{"formula": "the transition state of the gas-phase addition Ta((CH3)3CN)(N(CH3)2)3 + BCl3 → Ta(BCl2NC(CH3)3)(N(CH3)2)3Cl", "case": "singlet path, step 1 of 2", "xc": "ωB97X-D3(BJ)", "magnitude of ν_imag [cm^-1]": 101, "Hirshfeld partial charge summed over the first reactant's atoms [e]": -0.04}
{"formula": "reaction Ni(CH3N(CH3)CH2C(CH3)O)(dmap)* → Ni(dmap)* + CH3N(CH3)CH2C(CH3)O* on Al-terminated Ni2Al3(10-11)", "case": "dmap: 1-dimethylamino-2-propoxide", "xc": "harmonic transition-state theory on rev-vdW-DF2", "remark": "this method missed its lab check on barriers; a bond is so stretched that an adsorbate may be little more than its pieces", "decadic logarithm of the forward rate coefficient in s⁻¹ at 200 °C": 5.0, "decadic logarithm of the forward rate coefficient in s⁻¹ at 300 °C": 6.6, "decadic logarithm of the forward rate coefficient in s⁻¹ at 400 °C": 7.7}
{"formula": "hydroxylated wurtzite ZnO(0001) (5.6 bridging OH/nm²)", "case": "surface Zn atom (bonded to 3 O, and to Cl of the adsorbate; 1.3 Å below the adsorbate-free surface's top heavy atom) beside reacted SiH2Cl2 (split into ClH2Si (on O) and Cl (on Zn)), adsorbed at a surface density of 0.92 × 10¹⁴ per cm²", "xc": "HSE06 ΔSCF on r2SCAN+rVV10 geometries", "remark": "its lab check passed, but had no case like this; the slab has an unscreened polarization field; the slab's own field lowers the top's lines by roughly 0.2 eV against the substrate's; other products may be lower", "ΔBE(Zn 2p3/2) vs. the substrate peak [eV]": 0.36}
{"formula": "charge-compensated Al-doped tetragonal Hf0.25Zr0.75O2 (P42/nmc) with Al on 6.25% of cation sites and vacancies on 1.56% of O sites", "case": "zero stress, one Zr23Hf7Al2O63 special quasirandom structure (SQS)", "xc": "r2SCAN+rVV10", "remark": "the cell is held, and may deform if free", "effective polar phonon wavenumber [cm^-1]": 198}
{"formula": "Ta", "sg": "Im-3m", "case": "Ga on Ta's site", "xc": "PBEsol", "remark": "this method missed its lab check", "formation energy relative to the unstrained crystal at -1.5% hydrostatic volume strain [meV]": -51, "formation energy relative to the unstrained crystal at +1.5% hydrostatic volume strain [meV]": 45, "formation energy relative to the unstrained crystal at -2% biaxial strain in the (110) plane [meV]": -100, "formation energy relative to the unstrained crystal at +2% biaxial strain in the (110) plane [meV]": 29, "ΔE_f at -1% strain under uniaxial stress along [100] [meV]": -14, "ΔE_f at +1% strain under uniaxial stress along [100] [meV]": 3}
{"formula": "surface step HI* + F* → HF* + I* on an Ru(0001) slab carrying 11.8 preadsorbed F atoms per nm²", "case": "surface cell area 1.02 nm²", "xc": "optB88-vdW//rev-vdW-DF2", "remark": "not checked against measurements; an adsorbed state may be short-lived", "surface reaction energy ΔE, each adsorbate in its own cell [eV]": -1.91}
{"formula": "ordered Ga0.75Al0.25P", "sg": "P-43m", "case": "indium replacing gallium (InGa), alloy with an ordered atomic arrangement", "xc": "r2SCAN with HSE06 band edges", "sole stable charge state [e]": 0.00}
{"formula": "V_O + S near the interface of a-HfO2 on a-In2O3", "case": "in the amorphous In2O3, 2.4 Å away from interface 1", "xc": "HISS", "remark": "one site in one model; a lower structure may be missing; the passivant doesn't stay bonded at the defect; a nearby site is lower; a lower state of another sort isn't counted; includes a wider rearrangement of the stack; not checked against measurements", "binding energy of S relative to a free S atom (positive if bound), Fermi level at the VBM of amorphous In2O3 [eV]": 12.68, "binding energy E_b referenced to an isolated S atom, positive for a bound state, for the Fermi level at the middle of the amorphous In2O3 band gap [eV]": 6.76}
{"formula": "CHCHCHCHCCH2C(a) → CHCCHCHCCH2C(a) + H(a) on the Ir(100) facet", "xc": "harmonic transition-state theory on r2SCAN+rVV10//rev-vdW-DF2", "remark": "the same calculation in rev-vdW-DF2 missed its lab check on barriers", "decadic logarithm of the forward rate coefficient in s⁻¹ at 200 °C": 11.3, "decadic logarithm of the forward rate coefficient in s⁻¹ at 300 °C": 11.6, "decadic logarithm of the forward rate coefficient in s⁻¹ at 400 °C": 11.8, "log10 of the reverse rate constant in s⁻¹ at 300 °C, per site at unit coverages": 5.1}
{"formula": "3C-SiC", "sg": "F-43m", "case": "Al on Si's site next to a vacancy of C, 3C polytype, charge 0, spin 1/2, about Cs symmetry, nucleus: C with 4 Si at 1.87 to 1.89 Å, 1.87 Å from the atom with the most spin, mean of 2 alike", "xc": "PBEsol on HSE06 geometries", "remark": "another electronic state than HSE06's", "isotropic ¹³C hyperfine coupling constant [MHz]": 0.55, "anisotropic ¹³C HFC A_aniso (A∥ = A_iso + 2A_aniso) [MHz]": 0.52, "spin density integrated over the atom's Voronoi cell [electrons]": 0.006}
{"formula": "the reaction (CH3)3CNH2* → (CH3)3CNH* + H* on Mo(110) precovered with 3.6 PF3 per nm²", "case": "1.12 nm² cell", "xc": "harmonic transition-state theory on r2SCAN+rVV10//rev-vdW-DF2", "remark": "the same calculation in rev-vdW-DF2 missed its lab check on clean surfaces' barriers; any barrier to entering the layer is left out; may be too fast, as any rise to the separated fragments isn't counted", "log10 of the reactive sticking probability at 300 °C, assuming no blocking by the layer": 0.0}
{"formula": "vitreous Hf2Si2O5N2", "case": "reaction Si-O + NH3 → Si-NH2 + H-O of one molecule with one Si-O bond, at one 1.61 Å bond picked for a low transition state, with the attacked Si bonded to 3 O and 1 N, and the leaving O to 1 Si and 1 Hf at an angle of 166° to the bond, at the transition state", "xc": "r2SCAN+rVV10", "remark": "a learned potential made the glass; other bonds change too; the highest of 2 saddles; the attacked bond doesn't fully break; a higher saddle may lie on the way", "net Bader charge of the silicon atom under attack [e]": 3.18, "AIM charge on the departing oxygen atom [e]": -1.46, "net Bader charge on the reacting molecule's N [e]": -1.47, "q_Bader(transferred H) [e]": 0.63}
{"formula": "near-interface C_O plus H in an a-SiO2/a-InGaZnO4 stack", "case": "in the amorphous SiO2, 1.2 Å away from interface 1", "xc": "r2SCAN", "remark": "one site in one model; includes a wider rearrangement of the stack; an unsure charge correction; the passivant doesn't stay bonded at the defect; not checked against measurements", "binding energy (positive if bound) relative to interstitial H 4.1 Å into the amorphous SiO2, Fermi level at mid-gap of amorphous InGaZnO4 [eV]": 0.31}
{"formula": "low quartz (SiO2)", "case": "tin–vacancy defect pair (SnSi–VSi), total magnetic moment 0 μB for q = 0 and 1 μB for q = -1", "xc": "HSE06", "remark": "a lower electronic state was found; the same atoms are lower as another defect; such energies were too low in their lab check", "vertical optical emission energy, conduction band to defect, charge 0 before capture [eV]": 1.72, "vertical optical transition energy for electron ionization at q = -1 [eV]": 7.35, "E_em for hole capture at q = -1 (vertical, if radiative) [eV]": 0.47, "vertical optical transition energy for hole ionization at q = 0 [eV]": 6.11}
{"formula": "reaction AlH3(N(CH3)3)* → AlH3* + N(CH3)3* on Al-terminated γ-TiAl(110) precovered with 7.3 Br per nm²", "case": "surface cell area 1.37 nm²", "xc": "optB88-vdW//rev-vdW-DF2", "remark": "the same calculation in rev-vdW-DF2 missed its lab check on clean surfaces' barriers; the surface itself rearranges; the layer rearranges into a lower form than its reference; an adsorbed state may be short-lived; it may split as it lands; the layer has a lower arrangement that the search missed; the barrier may be too high, as the path starts above the reactants' lowest state; the saddle has no imaginary mode on a rigid slab; counts from the reactant's rearranged layer; the top may be too high, as its layer is in a higher form than the reactant's; may include a further rebuilding of the surface", "transition-state energy relative to the adsorbed reactant [eV]": 1.21}
{"formula": "planar-constrained hexagonal h-AlN with 25% of the cations replaced by Be and 25% by Ge", "case": "zero stress, one Al24Be12Ge12N48 special quasirandom structure (SQS)", "xc": "HSE06 on r2SCAN+rVV10 geometries", "remark": "not checked against measurements", "ΔE_v relative to wurtzite (anion alignment) [eV]": 1.39, "ΔCBM vs. wurtzite, anion alignment [eV]": -0.39}
{"formula": "BAs (space group F-43m) doped with Ge to 1.1×10²¹ cm⁻³ (3.12% substitution of B)", "case": "non-SOC calculation, ordered array of neutral impurities, host at its undoped r2SCAN lattice constants", "xc": "r2SCAN", "remark": "not checked against measurements", "number of delocalised electrons contributed per dopant": 1}
{"formula": "antipolar Pbca-Hf0.75Zr0.25O2 with 6.25% of the host cations replaced by calcium and 3.12% of the oxygen sites left vacant to compensate", "case": "zero stress, one Hf23Zr7Ca2O62 special quasirandom structure (SQS)", "xc": "r2SCAN+rVV10", "effective number of nearest neighbors of O": 3.4, "average bond length l_av of O [Å]": 2.133}
{"formula": "amorphous-phase InGaZnO4", "case": "O atom (bonded to 1 In, 1 Ga and 2 Zn; 2.96 Å from the defect) at an O vacancy (charge +2; the missing O was bonded to 1 In, 1 Ga and 2 Zn; nearest metals Zn at 1.9 Å, Ga at 2.0 Å, Zn at 2.4 Å, In at 2.5 Å and Ga at 3.2 Å)", "xc": "LAK on r2SCAN geometries", "remark": "such values missed their lab check; a learned potential made the glass", "¹⁷O quadrupole coupling C_Q (eQV_zz/h) [MHz]": 2.56}
{"formula": "zircon-type ZrSiO4", "case": "fluorine–vacancy defect pair (FO–VO), charge -1, atom: F with 2 Zr at 2.09 to 2.28 Å, 1 O at 2.42 Å and 1 Si at 2.42 Å, part of the defect", "xc": "PBEsol ΔSCF on r2SCAN geometries", "remark": "such values missed their lab check, which had only other elements", "F 1s core-level binding energy shift relative to substitutional F on the O site in charge state +1 [eV]": -3.34}
{"formula": "Ta5N6", "sg": "P63/mcm", "case": "Os on Ta's site, the lowest of the inequivalent sites", "xc": "optB86b-vdW on r2SCAN geometries", "remark": "not checked against measurements", "heat of solution of osmium (references: bulk Os and bulk Ta) [eV]": 3.81}
{"formula": "amorphous indium zinc oxide with an atomic In:Zn ratio of 5:1", "case": "In atom (bonded to 5 O; 2.64 Å from the defect) at interstitial H (charge +1; as a hydroxyl; nearest metals In at 2.6 Å, In at 2.6 Å, In at 2.6 Å, In at 2.8 Å and Zn at 2.8 Å)", "xc": "r2SCAN", "remark": "not checked against measurements; a learned potential made the glass; includes a lasting rearrangement of the glass; without the cell's charged background, about 0.2 eV higher per unit of positive charge; with the core hole its sign may differ", "In 1s binding energy shift in the initial-state approximation, relative to the In mean in the pristine film [eV]": -0.06, "In 1s BE shift (initial state only, same atom, defective minus pristine) [eV]": 0.09}
{"formula": "Co(CO)3(NO)* → Co(CO)3* + NO* on Co/Si-terminated CoSi(100) with 13.7 Si/nm² preadsorbed", "case": "surface cell area 1.17 nm²", "xc": "harmonic transition-state theory on RPBE//rev-vdW-DF2", "remark": "an adsorbed state may be short-lived; the surface itself rearranges; may be too fast, as any rise to the separated fragments isn't counted", "decadic logarithm of the forward rate coefficient in s⁻¹ at 200 °C": 11.8, "decadic logarithm of the forward rate coefficient in s⁻¹ at 300 °C": 12.0, "decadic logarithm of the forward rate coefficient in s⁻¹ at 400 °C": 12.1}
{"formula": "reaction Ti(N(CH3)2)2Cl2* → Ti(N(CH3)2)2Cl* + Cl* on Al-terminated Al3Ti(110) precovered with 17.1 H per nm²", "case": "surface cell area 1.4 nm²", "xc": "optB88-vdW//rev-vdW-DF2", "remark": "the same calculation in rev-vdW-DF2 missed its lab check on clean surfaces' barriers; the layer rearranges into a higher form than its reference, and a lower one may exist; the barrier may be far too high, as the path may not begin at the reactant's lowest pose; the search may have missed a lower arrangement of the layer", "transition-state energy relative to the adsorbed reactant [eV]": 0.55}